Ca4SbS2Cl (space group I4/mmm) / TPSSh / theoretical VBM–CBM gap: 1.9 eV
RaCrS2 (space group P4/nmm), in the ferromagnetic phase / SCAN / theoretical VBM–CBM gap: 0.0 eV
Ag5Se2Cl (space group C2/m) / PBE0-1/3 / theoretical VBM–CBM gap: 3.0 eV
CePt2Al3 (space group P6/mmm) / DFT (PBEsol) / theoretical VBM–CBM gap: 0.0 eV